DFT results

| Formula | Case | Theory | Remark | Quadrupole coupling C_Q of ⁶⁷Zn [MHz] | Field-gradient asymmetry η |
|---|---|---|---|---|---|
| reduced-density amorphous InGaZnO4 (ρ = 5.53 g cm⁻³) | Zn atom (bonded to 4 O; 3.63 Å from the defect) at an O vacancy (charge 0; the missing O was bonded to 3 In and 1 Ga; nearest metals In at 2.2 Å, Ga at 2.2 Å, In at 2.4 Å, In at 2.8 Å and In at 3.0 Å) | DFT (r2SCAN) | such values missed their lab check; a learned potential made the glass | 26.6 | 0.45 |